Simulation summary

| Crystal | Case | Method | Remark | log₁₀(k1/s⁻¹), forward step, per site with θ = 1 for each adsorbed reactant, T = 200 °C | log₁₀(k1/s⁻¹), forward step, per site with θ = 1 for each adsorbed reactant, T = 300 °C | log₁₀(k1/s⁻¹), forward step, per site with θ = 1 for each adsorbed reactant, T = 400 °C |
|---|---|---|---|---|---|---|
| protonation of adsorbed acac by N2H4* to form Hacac* and NH2NH* on Cu(111) | Hacac: acetylacetone (enol), acac: acetylacetonate | harmonic transition-state theory on r2SCAN+rVV10//rev-vdW-DF2 | the same calculation in rev-vdW-DF2 missed its lab check on barriers; a lower minimum lies just before the saddle | 6.4 | 7.4 | 8.0 |